La₅SrF₁₇ [P1] by DFT (r2SCAN) (remark: signs depend on the cell's orientation) → Pockels coefficient r11 0.17 pm/V, Pockels coefficient r21 -0.16 pm/V, Pockels coefficient r52 -0.15 pm/V, Pockels coefficient r12 0.14 pm/V, Pockels coefficient r53 0.14 pm/V, Pockels coefficient r22 0.06 pm/V
V₂ZnO₄ [I4₁/a] by r2SCAN+U → average second-order on-site IFC of Zn atoms 166 N/m, average second-order on-site IFC of V atoms 310 N/m, average second-order on-site IFC of O atoms 221 N/m